{"compound": "a-HfO₂ on monolayer WSe₂", "system": "Se atom (bonded to 3 W at 2.50 to 2.55 Å; 3.1 Å from the defect's centre; 1.7 Å into the monolayer WSe2 from the interface) at a Se vacancy (charge -1; spin moment 1 μB; 1.6 Å into the monolayer WSe2 from the interface) in a stack", "method": "PBEsol ΔSCF on HSE06+D3(BJ) geometries", "remark": "atoms' shifts narrowly missed their lab check; one small model of the interface", "initial-state part of the Se 3d shift (relative to the mean line inside the monolayer WSe2 without the defect) [eV]": -0.31, "final-state (screening) part of the Se 3d shift (relative to the mean line inside the monolayer WSe2 without the defect) [eV]": -0.01}
{"compound": "diamond cubic Si", "space_group": "Fd-3m", "system": "Se on Si's site next to interstitial O, charge +2, atom: Se with 4 Si at 2.43 to 2.53 Å and 1 O at 2.92 Å, part of the defect", "method": "r²SCAN ΔSCF", "remark": "such values missed their lab check, which had only other elements; one k-point can split like atoms by about 0.3 eV", "initial-state term of ΔEB(Se 3d) (reference: Se on the Si site, defect charge 0) [eV]": 1.10}